DFT results

At the DFT-r2SCAN level, rocksalt strontium polonide shows a BTE-calculated LTC along the a axis at 300 K using r2SCAN of 6.28 W/mK, a κph(300 K) parallel to b from the Peierls–Boltzmann equation at the r²SCAN level of 6.28 W/mK, a κph ∥ c (300 K, BTE, r2SCAN) of 6.28 W/mK, a Λ50 at 300 K (phonon BTE, r2SCAN) of 31.1 nm, a lattice contribution to the thermal conductivity at 300 K (directional average, single isotope per element, r2SCAN + BTE) of 6.29 W/mK and a 4-phonon to total scattering rate ratio τ_4ph⁻¹/τ_tot⁻¹ for heat-carrying modes at 300 K (r2SCAN) of 14.9 %.
According to r2SCAN+rVV10, Al₂SiSe (I4̄2d) has a BTE-calculated LTC along the a axis at 300 K using r2SCAN of 19.33 W/mK, a κph(300 K) parallel to b from the Peierls–Boltzmann equation at the r²SCAN level of 19.33 W/mK, a κph ∥ c (300 K, BTE, r2SCAN) of 18.15 W/mK, a Λ50 at 300 K (phonon BTE, r2SCAN) of 127.0 nm, a lattice contribution to the thermal conductivity at 300 K (directional average, single isotope per element, r2SCAN + BTE) of 19.80 W/mK and a Γ_4ph/Γ_total of heat-carrying phonons at 300 K (r2SCAN, BTE) of 8.0 %.